{"compound": "K3As", "space_group": "Fm-3m, #225", "method": "DFT (PBEsol)", "unit cell dimension a [Å]": 8.033, "density [g/cm^3]": 2.463, "average nearest-neighbor distance [Å]": 3.478, "d_min(K–first shell) [Å]": 3.478, "longest K–neighbour distance in the first coordination sphere [Å]": 3.478, "experiment": "K3As (hexagonal, P63/mmc): density 2.14 g/cm³ (calculated from crystal structure)"}
{"compound": "alpha-NiS", "space_group": "P63/mmc", "system": "-1.2% biaxial strain in the (11-20) plane", "method": "DFT (PBEsol)", "unit cell dimension a [Å]": 3.389, "c [Å]": 5.017, "density [g/cm^3]": 5.958, "average nearest-neighbor distance [Å]": 2.315, "d_min(S–first shell) [Å]": 2.315, "longest S–neighbour distance in the first coordination sphere [Å]": 2.346, "experiment": "unstrained NiS (NiAs type, P63/mmc): a = 3.439, c = 5.348 Å (form stable above 485 C), density 5.5 g/cm³"}
{"compound": "CuPt-ordered GaAlAs2", "space_group": "R3m", "method": "DFT (PBE)", "unit cell dimension a [Å]": 4.058, "c [Å]": 19.87, "density [g/cm^3]": 4.336, "average nearest-neighbor distance [Å]": 2.482}
{"compound": "SrBa2O3", "space_group": "P-3m1, #164", "system": "at 4 GPa", "method": "DFT (PBE)", "unit cell dimension a [Å]": 3.806, "c [Å]": 9.366, "density [g/cm^3]": 5.797, "average nearest-neighbor distance [Å]": 2.677, "d_min(O–first shell) [Å]": 2.619, "longest O–neighbour distance in the first coordination sphere [Å]": 2.735}